Calculated properties

Formula; Space group; Theory; Remark; Energy of mixing from Cu3BiSe4 and Au3BiSe4 in the I-42m structure [meV/atom]
BiAu2CuSe4; #121; r²SCAN; doubtful: the cell and its end members may not have kept one structure; 1.097